Computed values

one K atom on a free-standing octahedral (1T) SnS₂ monolayer missing one S atom from the upper face and a nearest S atom from the lower face by r²SCAN+rVV10 (remark: this method missed its lab check) -> binding energy (at its deepest site, against the free atom, positive if bound) 2.82 eV, energy relative to bulk K (at its deepest site) -1.90 eV, energy relative to an adatom on the pristine sheet (at its deepest site) -0.08 eV
gaseous MoCl2, name: molybdenum dichloride by ωB97X-D3(BJ) -> harmonic wavenumber (mode 1 of 3 in ascending order) 74 cm-1, harmonic wavenumber (mode 2 of 3 in ascending order) 383 cm-1, harmonic wavenumber (mode 3 of 3 in ascending order) 429 cm-1
clean Ru(0001) surface, surface Ru atom (bonded to 9 Ru, and to Ge of the adsorbate; level with the adsorbate-free surface's top heavy atom; one of 3 alike) beside reacted GeCl4 (split into ClGe (on Ru) and 3 × Cl (on Ru)), surface coverage 0.99 nm⁻² by PBEsol ΔSCF on r²SCAN+rVV10 geometries (remark: its lab check passed, but had no case like this; other products may be lower) -> core-level Ru 3d5/2 binding energy (from the Fermi level, calibrated to one measured line) 279.58 eV, core-level Ru 3d5/2 binding-energy shift (relative to the substrate's own line) -0.41 eV
alpha-Ga2O3 in R-3c, Zr on Ga's site, charge +1, no free-carrier scattering, 1e20 defects/cm³, averaged over directions by PBEsol (partly with r²SCAN force constants) + T-matrix and Boltzmann transport (remark: the same calculation in r2SCAN missed its lab check on dopants that give free carriers; the defect's scattering is probably a little low) -> lattice thermal conductivity at 200 K 23.0 W/(m K), lattice thermal conductivity at 400 K 10.3 W/(m K), lattice thermal conductivity at 600 K 6.81 W/(m K)
amorphous In-Ga-Zn oxide (In:Ga:Zn = 3:2:1), Zn atom (bonded to 4 O; 3.81 Å from the defect) at an O vacancy holding two H (charge 0; as two H on metals; the missing O was bonded to 2 In and 1 Zn; nearest metals In at 2.0 Å, Zn at 2.3 Å, In at 2.4 Å, Ga at 2.8 Å and Ga at 3.4 Å) by r²SCAN (remark: not checked against measurements; a learned potential made the glass; with the core hole its sign may differ) -> initial-state Zn 1s binding-energy shift (relative to its element's mean in the defect-free film) 0.11 eV, initial-state Zn 1s binding-energy shift (relative to the same atom without the defect) 0.45 eV
SiFI₃ on the Si-terminated IrSi(011) surface (axes b < a < c) by optB88-vdW//rev-vdW-DF2 (remark: the same calculation in rev-vdW-DF2 missed its lab check; some starts fell apart, so it may be short-lived) -> adsorption energy (negative if bound) -0.91 eV, formation energy (against HF(g), SiH4(g), HI(g) and H2(g)) -4.18 eV
Si in Fd3̄m, antimony on the silicon site at the undissociated screw dislocation, Burgers vector 1/2⟨110⟩, line along ⟨110⟩, core structure: glide set, reconstructed with a double period, one defect per 15.4 Å of line by r²SCAN -> distance from Sb to its nearest atom (at the core, charge +1) 2.57 Å, Löwdin charge of Sb (at the core, charge +1) 0.29 e, distance of its best site from the core's centre (charge +1) 2.8 Å, excess Voronoi volume of its best site in the clean core (charge +1) 4.8 %
AlMe2Cl adsorbed on the bare Cu₂O(111) surface, coverage 0.81 per nm², reacted: split into AlCH3Cl (on Cu and O) and CH3O (with O from the surface, unbound), 1 Al-C bond opened by rev-vdW-DF2//r²SCAN+rVV10 (remark: not checked against measurements; counts from the monomer, though the vapour can be largely dimers; the surface is metastable, as it has a lower form; other products may be lower) -> reactive adsorption energy from the gas (negative if exothermic) -3.75 eV
a Si dangling bond (backed by three O) near the interface of SiO2 on Si0.5Ge0.5(001) strained to Si, 3.6 Å into the amorphous SiO2 from interface 2, total charge 0, reaction: Si• + HCl → Si-Cl + H by HISS (remark: one path at one site in one model; an end point may not be fully relaxed; not checked against measurements) -> forward barrier 0.52 eV, reverse barrier 0.99 eV, reaction energy (final less initial state) -0.47 eV
AlBr₂I adsorbed on the Al/Sc termination of Al₃Sc(111) by rev-vdW-DF2 (remark: some starts fell apart, so it may be short-lived) -> Al-I bond length within the adsorbate 2.79 Å
gas-phase silylation Ru(Me-amd)2(CO)2 + SiH4 → Ru(Me-amd)(SiH3)(CO)2 + HMe-amd, HMe-amd: N,N'-dimethylacetamidine, Me-amd: N,N'-dimethylacetamidinate by transition-state theory with Eckart tunneling on ωB97M-V//ωB97X-D3(BJ) (remark: not checked against measurements) -> log10 of the reaction probability per collision (100 °C, high-pressure limit) -13.8, log10 of the reaction probability per collision (200 °C, high-pressure limit) -12.0, log10 of the reaction probability per collision (300 °C, high-pressure limit) -10.7, log10 of the reaction probability per collision (400 °C, high-pressure limit) -9.8
gas-phase ion-pair formation e⁻ + ZrF(NMe2)2 → ZrF(NMe2)⁺ + NMe2⁻ + e⁻ by r²SCAN-D4//ωB97X-D3(BJ) (remark: not checked against measurements) -> thermochemical threshold energy at 0 K 9.51 eV
isolated neutral Li–Li atom pair, pair potential normalized to the Coulomb repulsion of the bare nuclei, lowest electronic state obtained by scalar-relativistic r²SCAN (remark: not checked against measurements) -> screening function (2 Å apart) -0.00131, screening function (2.2 Å apart) -0.00789
aqueous conversion of [GaCl3(H2O)] (tetrahedral, singlet) to [GaCl3(H2O)2] (trigonal bipyramidal, singlet), water gained or lost referenced to the liquid by ωB97M-V/SMD//B3LYP-D4 with no outer waters (remark: not checked against measurements) -> standard Gibbs energy change at 25 °C 6.8 kJ/mol
an isolated pair of neutral Rb and Zr atoms, lowest electronic state found by scalar-relativistic r²SCAN -> highest occupied orbital energy (0.3 Å apart) -4.16 eV, highest occupied orbital energy (0.35 Å apart) -3.87 eV, highest occupied orbital energy (0.4 Å apart) -4.20 eV, highest occupied orbital energy (0.45 Å apart) -5.64 eV, highest occupied orbital energy (0.5 Å apart) -4.86 eV, highest occupied orbital energy (0.6 Å apart) -4.13 eV
amorphous oxide of indium and zinc, metal atomic ratio 1:2 by TASK (remark: a learned potential made the glass; this method's gaps are too narrow, to judge by measurements; larger cells give narrower gaps) -> calculated gap with tail states 1.81 eV